Formula & Case & Functional & Length of the newly formed Zr–O bond in the product [Å] \\
\hline
α-cristobalite SiO2(101) with 4.9 single silanols per nm² & reaction O-Zr(NEtMe)(OH)2* + H2O → O-Zr(OH)3* + HNEtMe (co-reactant's ligand exchange; following O-H* + Zr(NEtMe)4 → O-Zr(NEtMe)3* + HNEtMe and then O-Zr(NEtMe)3* + H2O → O-Zr(NEtMe)2(OH)* + HNEtMe and then O-Zr(NEtMe)2(OH)* + H2O → O-Zr(NEtMe)(OH)2* + HNEtMe; the grafted Zr is bonded to one O and one OH of the surface), 1.63 nm² cell & r2SCAN+rVV10 & 1.92 \\